We ran PBEsol on r2SCAN geometries on Rh impurity in W (tungsten) (space group Pm-3n) (remark: the same calculation in r2SCAN missed its lab check on differences between solutes) and found that its equilibrium activation enthalpy of vacancy-assisted diffusion, with its most stable site as the zero of energy is 6.72 eV. We ran binary-encounter-Bethe (BEB) theory on G0W0 levels//ωB97X-D3(BJ) on gaseous CH2NMe2 (name: dimethylaminomethyl radical) (remark: not checked against measurements) and found that its Maxwellian EII rate coefficient at kT_e = 2 eV is 7.2e-16 m³/s, its Maxwellian EII rate coefficient at kT_e = 3 eV is 3.6e-15 m³/s, its Maxwellian EII rate coefficient at kT_e = 5 eV is 1.8e-14 m³/s and its Maxwellian EII rate coefficient at kT_e = 10 eV is 8.2e-14 m³/s. When the etch step (*N)SiF3 + HF(g) → *NH + SiF4(g) (HF breaking the last Si-N back bond; once the site has reacted with 2 HF; the site also has a dative bond to *NH2) on β-Si3N4(10-10) surface with 4.5 NH2 groups and 4.5 NH groups per nm² (1.32 nm² slab model) is calculated with rev-vdW-DF2//r2SCAN+rVV10 (remark: not checked against measurements), the E_ads = E(surface + reactant) − E(surface) − E(reactant) is -0.80 eV, the reaction energy from separated reactants to separated products is -0.38 eV, the ΔE_rxn from isolated reactants to adsorbed products (before desorption) is -1.33 eV and the energy required to desorb the volatile reaction product is 0.96 eV. We ran RPBE//r2SCAN+rVV10 on the reaction 1/2 Cl2(g) → Cl(surface) on In0.5Ga0.5As(110) surface carrying 2.7 adsorbed chlorine atoms per nm², with no adsorbates beforehand (A = 1.46 nm² per surface cell) (remark: r2SCAN+rVV10 missed its lab check on metals; a rebuilt layer, which a real surface needn't reach; the alloy is an ordered stand-in) and found that its cumulative average reaction energy up to this coverage, starting from zero is -1.57 eV and its ΔEr averaged over the coverage interval starting at 1.4 nm⁻² and ending at this coverage is -1.65 eV.